crystal  space group  case  theory  theoretical band gap [eV]  measured
GaSc2N3  I4/mmm, no. 139  under biaxial strain of +1% in the (001) plane  hybrid DFT (HSE06)  1.52  -
Na2RbBN2  I4/mmm, no. 139  -  hybrid DFT (HSE06)  3.15  -
Si2CN4  Aea2  +0.75% shear strain between [001] and [100]  DFT (r2SCAN)  4.93  -
cubic aluminum trifluoride  -  -  GW (G₀W₀@HSE06)  13.12  AlF3 (R-3c): band gap 11.0 eV (approximate value)